Computed values

An O atom (bonded to 2 In and 1 Ga; 3.04 Å from the defect) at an O vacancy holding two H (charge +2; as one H on metal and a hydroxyl; the missing O was bonded to 1 In and 2 Ga; nearest metals Ga at 1.9 Å, In at 1.9 Å, Ga at 3.1 Å, Ga at 3.2 Å and Ga at 3.6 Å) in amorphous In-Ga-Zn oxide (In:Ga:Zn = 2:3:1) was studied in LAK on r²SCAN geometries (remark: such values missed their lab check; a learned potential made the glass; includes a lasting rearrangement of the glass), where its oxygen-17 quadrupolar coupling C_Q equals 4.22 MHz. Within LAK on r²SCAN geometries, an O atom (bonded to 3 In; 2.88 Å from the defect) at interstitial H (charge -1; as H on metal; nearest metals In at 1.9 Å, In at 2.1 Å, Ga at 2.3 Å, Ga at 2.6 Å and In at 2.8 Å) in amorphous 10:1:1 indium-gallium-zinc oxide (remark: such values missed their lab check; a learned potential made the glass; usually not the lowest form at this charge) is found to have an oxygen-17 quadrupolar coupling C_Q of 4.49 MHz. Within r²SCAN with semicore states, an O atom (bonded to 2 In and 2 Zn at 1.94 to 2.24 Å) in amorphous oxide of In and Zn in the atomic ratio 5:1 (pristine, quenched model 7) (remark: such values missed their lab check; a learned potential made the glass) is found to have an oxygen-17 quadrupolar coupling C_Q of -1.80 MHz. An O atom (bonded to 1 In and 2 Ga; 3.95 Å from the defect) at interstitial H (charge +1; as a hydroxyl; nearest metals Ga at 2.3 Å, In at 2.5 Å, In at 2.5 Å, Ga at 2.6 Å and Ga at 2.8 Å) in amorphous 1:4:1 indium-gallium-zinc oxide was studied in LAK on r²SCAN geometries (remark: such values missed their lab check; a learned potential made the glass), where its oxygen-17 quadrupolar coupling C_Q equals 4.87 MHz.